Compound, Symmetry, System, Theory, Result
Ga3AsSb2, Imm2, keeping the In3AsSb2 lattice, GGA-PBEsol, "avg. NN distance r_NN 2.692 Å; ⟨d_NN⟩ (Ga site, 4-fold coordination) 2.763 Å"
SrFeSnBi, I4/mmm, keeping the SrFePbBi lattice, GGA-PBEsol, "avg. NN distance r_NN 2.966 Å; ⟨d_NN⟩ (Sn site, 4-fold coordination) 3.146 Å"
ZnO, P4/mmm, +2.4% biaxial (001) strain at constant perpendicular cell length, rVV10, avg. NN distance r_NN 2.071 Å; shortest Zn–neighbor distance in the first coordination shell 2.071 Å; largest Zn–ligand distance in the first coordination shell 2.071 Å
Ga2TeSe, -, "2D sheet, uniaxial ΔL/L_0 = -1% along the in-plane direction orthogonal to a shortest lattice vector", r²SCAN, avg. NN distance r_NN 2.499 Å; distance between the outermost atomic planes 4.856 Å; shortest Te–neighbor distance in the first coordination shell 2.622 Å; largest Te–ligand distance in the first coordination shell 2.626 Å; in-plane transverse strain 0.235 %
Cu2Zn3O5, R3m, keeping the Cd2Zn3O5 lattice, GGA-PBE, "avg. NN distance r_NN 2.073 Å; ⟨d_NN⟩ (Cu site, 4-fold coordination) 2.089 Å"
In2Ga3N5, R3m, +3% [1-100]/[11-20] shear strain, r²SCAN, avg. NN distance r_NN 1.993 Å; shortest Ga–neighbor distance in the first coordination shell 1.922 Å; largest Ga–ligand distance in the first coordination shell 2.030 Å
InAlN2, R3m, keeping the InGaN2 lattice, GGA-PBE, "avg. NN distance r_NN 2.013 Å; ⟨d_NN⟩ (Al site, 4-fold coordination) 2.010 Å"
VW2MoS8, P-6m2, keeping the NbW2MoS8 lattice, PBE+D3(BJ), "avg. NN distance r_NN 2.399 Å; ⟨d_NN⟩ (V site, 6-fold coordination) 2.360 Å"
In2Ga2SSe3, -, "sheet, -0.75% biaxial strain in its plane", GGA-PBEsol, avg. NN distance r_NN 2.451 Å; distance between the outermost atomic planes 5.194 Å; shortest In–neighbor distance in the first coordination shell 2.549 Å; largest In–ligand distance in the first coordination shell 2.641 Å
Hf3CoRu2B3, Amm2, "+2% biaxial strain in the (100) plane, other dimensions held", GGA-PBEsol, avg. NN distance r_NN 2.368 Å; shortest Hf–neighbor distance in the first coordination shell 2.512 Å; largest Hf–ligand distance in the first coordination shell 2.829 Å
rutile HfO2, P42/mnm, -, GGA-PBEsol, "avg. NN distance r_NN 2.087 Å; a 4.839 Å; unit-cell parameter c 3.215 Å; ⟨d_NN⟩ (Hf site, 6-fold coordination) 2.089 Å"
ScLaBiFeO6, R3, "+2.4% biaxial strain in the (0001) plane, other dimensions held", GGA-PBEsol, avg. NN distance r_NN 2.095 Å; shortest O–neighbor distance in the first coordination shell 1.956 Å; largest O–ligand distance in the first coordination shell 2.422 Å